Computed values

| formula | system | theory | remark | vertical distance above the highest heavy atom of the adsorbate-free surface [Å] |
|---|---|---|---|---|
| bare, unpassivated (001) surface of the monoclinic polymorph of HfO2 | C atom (in C5HF6O2; bonded to 3 F and C; C-F 1.32 to 1.41 Å, C-C 1.56 Å) of reacted hexafluoroacetylacetone (enol) (split into C5HF6O2 (on Hf and O) and H (on O)), surface coverage 0.95 nm⁻² | r2SCAN+rVV10 | the surface is metastable, as it has a lower form; other products may be lower | 1.7 |
| bare Ge(100) p(2×2) surface with tilted dimers | F atom (bonded to C; F-C 1.34 Å; one of 2 alike) of intact adsorbed hexafluorobutadiene, surface coverage 0.78 nm⁻² | r2SCAN+rVV10 | - | 1.5 |